First-principles data

We ran r²SCAN ΔSCF on r²SCAN+rVV10 geometries on a Sn atom (in C8H26N4Sn; bonded to 4 N, and to O of the surface) of reacted Sn(NMe2)4 (turned into C8H26N4Sn (with H2 from the slab, on O)) on (0001) face of low quartz (α-SiO2), terminated by geminal silanols at 9.7 per nm² (adsorbed at an areal density of 0.70/nm²) (remark: not checked against measurements; other products may be lower) and found that its core-level Sn 3d5/2 binding-energy shift (relative to Sn bonded to 4 N in gaseous Sn(NMe2)4) is 1.50 eV, its initial-state part of the Sn 3d5/2 shift (relative to Sn bonded to 4 N in gaseous Sn(NMe2)4) is 2.09 eV and its final-state (screening) part of the Sn 3d5/2 shift (relative to Sn bonded to 4 N in gaseous Sn(NMe2)4) is -0.59 eV. When a Sn atom (in C6H18N3Sn; bonded to 3 N, and to 2 O of the surface) of the adsorbed product of the step O-H* + Sn(NMe2)4 → O-Sn(NMe2)3* + HNMe2 on hydroxylated wurtzite ZnO(0001), with 5.6 bridging OH per nm² (coverage 0.92 per nm²) is calculated with PBEsol ΔSCF on r²SCAN+rVV10 geometries (remark: not checked against measurements; the slab has an unscreened polarization field; the product may have lower forms), the core-level Sn 3d5/2 binding-energy shift (relative to Sn bonded to 4 N in gaseous Sn(NMe2)4) is -2.28 eV.